{"compound": "diamond(111) covered by a monolayer of H, one per top C atom", "system": "reaction C-H* + ZnEt2 → C-ZnEt* + C2H6 (ligand exchange on a hydrogen-ended surface), 0.88 nm² cell", "method": "r2SCAN+rVV10", "remark": "not checked against measurements", "binding energy before reaction (negative if bound) [eV]": -0.48, "ΔE_rxn from the separated reactants to the separated products [eV]": -0.24, "product-complex energy relative to the separated reactants (products adsorbed, not yet desorbed) [eV]": -0.49, "E_des (product) [eV]": 0.25}
{"compound": "Ge(111) capped by a monolayer of H, one on each topmost Ge", "system": "etch step I(g) → I (on its neighbour Ge), with the surface's Ge-Ge (the named bond) parted, which frees GeI3 (the first reaction of I• near the Ge-Ge back bond of (*Ge)GeI3), 1.25 nm² cell", "method": "r2SCAN+rVV10", "remark": "not checked against measurements; without the halogen atom's spin-orbit coupling", "initial-state adsorption energy E_ads (negative values indicate binding) [eV]": -0.57, "product energy with respect to the separated reactants [eV]": -1.15}
{"compound": "hydroxylated α-quartz SiO2(0001) (9.7 geminal silanols/nm²)", "system": "etch step (*O)SiF3 + H(g) → *O• + SiHF3(g) (H• breaking the last Si-O back bond, from the Si side; once the site has reacted with 1 HF), 1.44 nm² cell", "method": "r2SCAN+rVV10", "remark": "not checked against measurements", "binding energy of the reactant to the surface (negative if bound) [eV]": -0.06, "ΔE (separated reactants → separated products) [eV]": 2.08, "adsorbed product complex energy with respect to the isolated reactants [eV]": 1.62, "energy required to desorb the volatile reaction product [eV]": 0.46}
{"compound": "β-Si3N4(0001) functionalized with 6.0 NH2 and 6.0 NH per square nanometer", "system": "reaction N-Zr(NMe2)3* + N2H4 → N-Zr(NMe2)2(NHNH2)* + HNMe2 (co-reactant's ligand exchange; following N-H* + Zr(NMe2)4 → N-Zr(NMe2)3* + HNMe2; the grafted Zr is bonded to one NH and one NH2 of the surface), 1.50 nm² cell", "method": "HSE06-D3(BJ)//r2SCAN+rVV10 with a ωB97M-V cluster correction", "remark": "not checked against measurements; includes a rearrangement of the surface", "initial-state adsorption energy ΔE_ads (negative if energetically favourable) [eV]": -0.86}
{"compound": "Si(100)-(2×1), with one Cl on each dimer atom", "system": "etch step (*O)(*Si)(*SiCl)SiCl + Cl(g) → (*O)(*SiCl)SiCl2 + *Si• (Cl• breaking the Si-Si back bond; O inserted in one of its back bonds), 1.18 nm² cell", "method": "HSE06-D3(BJ)//r2SCAN+rVV10 with a ωB97M-V cluster correction", "remark": "not checked against measurements; without the halogen atom's spin-orbit coupling", "initial-state adsorption energy E_ads (negative values indicate binding) [eV]": -0.15, "product energy with respect to the separated reactants [eV]": -2.04}
{"compound": "hydroxylated rutile SnO2(110), with 4.7 terminal OH and 4.7 bridging OH per nm²", "system": "reaction O-Sn(iPr)(NMe2)2* + H2O → O-Sn(iPr)(NMe2)(OH)* + HNMe2 (co-reactant's ligand exchange; following O-H* + Sn(iPr)(NMe2)3 → O-Sn(iPr)(NMe2)2* + HNMe2; the grafted Sn is bonded to one O of the surface), 1.29 nm² cell", "method": "HSE06-D3(BJ)//r2SCAN+rVV10", "remark": "not checked against measurements; sensitive to the slab's thickness", "binding energy before reaction (negative if bound) [eV]": -0.65}
{"compound": "hydroxylated monoclinic ZrO2 (-111) with terminal OH, bridging OH and H2O densities of 2.3, 2.3 and 2.3 nm⁻² respectively", "system": "reaction O-H* + WF6 → O-WF5* + HF (first ligand exchange), 1.33 nm² cell", "method": "RPBE//r2SCAN+rVV10", "remark": "not checked against measurements", "initial-state adsorption energy ΔE_ads (negative if energetically favourable) [eV]": 0.73, "ΔE_rxn (separated reactants → separated products) [eV]": 0.35, "reaction energy ΔE at the best site sampled, with reactants and products at infinite separation [eV]": 0.16, "reaction energy ΔE from non-interacting reactants to adsorbed products, desorption not included [eV]": 0.09, "energy cost of releasing the product molecule from the surface into the gas phase [eV]": 0.26}
{"compound": "clean (10-10) facet of wurtzite-phase ZnO", "system": "reaction Ta(NMe2)5 → Ta(NMe2)4* + NMe2* (dissociative adsorption), 1.34 nm² cell", "method": "r2SCAN+rVV10", "remark": "not checked against measurements", "binding energy before reaction (negative if bound) [eV]": -2.50, "E_rxn (product vs. separated reactants) [eV]": -2.99}
{"compound": "α-AlF3(01-12) with one extra AlF3 formula unit", "system": "ligand transfer F* + TiCl4 → Cl* + TiFCl3, which hands Cl to the added Al atom (originally bonded to 5 F; already with 2 Cl in place of as many F), 1.92 nm² cell", "method": "HSE06-D3(BJ)//r2SCAN+rVV10", "remark": "not checked against measurements", "initial-state adsorption energy E_ads (negative values indicate binding) [eV]": -1.59}
{"compound": "GaF3(01-12) slab with one more GaF3 unit", "system": "ligand transfer F* + HCl → Cl* + HF, which hands Cl to the added Ga atom (originally bonded to 6 F), 2.01 nm² cell", "method": "RPBE//r2SCAN+rVV10", "remark": "not checked against measurements", "initial-state adsorption energy E_ads (negative values indicate binding) [eV]": 0.01, "ΔE_rxn (separated reactants → separated products, lowest-energy surface configuration found) [eV]": -0.33}
{"compound": "bare Cu(111) facet", "system": "reaction N2H4 → NH2* + NH2* (dissociative adsorption), 0.88 nm² cell", "method": "rev-vdW-DF2//r2SCAN+rVV10", "remark": "not checked against measurements", "binding energy before reaction (negative if bound) [eV]": -0.75, "E_rxn (product vs. separated reactants) [eV]": -1.63}
{"compound": "clean InN (11-20)", "system": "reaction H2O(g) → OH* + H* (dissociative adsorption; OH goes to the In atom and H to the N atom) at two bonded surface atoms (bare In and bare N), 1.40 nm² cell", "method": "ωB97M-V//r2SCAN+rVV10", "remark": "not checked against measurements", "binding energy before reaction (negative if bound) [eV]": -1.40, "E_rxn (product vs. separated reactants) [eV]": -1.68}
{"compound": "clean AlN(11-20)", "system": "reaction Si2H6(g) → SiH3* + SiH3* (dissociative adsorption; SiH3 goes to the N atom and SiH3 to the Al atom) at two bonded surface atoms (bare Al and bare N), 1.07 nm² cell", "method": "HSE06-D3(BJ)//r2SCAN+rVV10", "remark": "not checked against measurements", "initial-state adsorption energy ΔE_ads (negative if energetically favourable) [eV]": -2.02, "energy change on forming the product from the separated reactants [eV]": -2.56}
{"compound": "amorphous InGaZnO4 with a surface OH density of 6.9 nm⁻²", "system": "reaction O-H* + Si2H6 → O-SiH3* + SiH4 (first ligand exchange), 1.16 nm² cell", "method": "RPBE//r2SCAN+rVV10", "remark": "not checked against measurements; one patch of a glass that a learned potential made", "initial-state adsorption energy ΔE_ads (negative if energetically favourable) [eV]": 0.23, "ΔE_rxn (separated reactants → separated products) [eV]": -0.74, "reaction energy ΔE at the best site sampled, with reactants and products at infinite separation [eV]": -0.74, "reaction energy ΔE from non-interacting reactants to adsorbed products, desorption not included [eV]": -0.46, "energy cost of releasing the product molecule from the surface into the gas phase [eV]": -0.28}
{"compound": "amorphous ZrF4 (a-ZrF4)", "system": "ligand transfer F* + SiCl2(CH3)2 → Cl* + SiFCl(CH3)2, which hands Cl to a top Zr atom (originally bonded to 6 F), 1.39 nm² cell", "method": "RPBE//r2SCAN+rVV10", "remark": "not checked against measurements; one site of one small amorphous model", "initial-state adsorption energy E_ads (negative values indicate binding) [eV]": 0.48, "ΔE_rxn (separated reactants → separated products) [eV]": -0.06, "final-state energy before desorption, relative to the separated reactants [eV]": 0.36, "reaction energy of the product desorption step [eV]": -0.42}
{"compound": "α-Al2O3(0001), hydroxylated, 15.3 bridging OH groups/nm²", "system": "reaction O-AlEt2* + O3 → O-AlEt(OOOEt)* (oxidant's insertion; following O-H* + AlEt3 → O-AlEt2* + C2H6; the grafted Al is bonded to one O and one OH of the surface), 1.37 nm² cell", "method": "ωB97M-V//r2SCAN+rVV10", "remark": "not checked against measurements; an electron probably moves on adsorption; the surface has already gained unpaired spins", "binding energy before reaction (negative if bound) [eV]": -1.59}